DFT results

| Crystal | Symmetry | Theory | Theoretical density [g/cm3] | Mean nearest-neighbor separation [angstrom] | Lattice parameter along the a axis [angstrom] | Mean bond length between the In site and its 6 nearest neighbours [angstrom] |
|---|---|---|---|---|---|---|
| ordered Sc₀.₇₅In₀.₂₅N | Pm3̄m, #221 | PBE | 5.313 | 2.286 | 4.572 | 2.286 |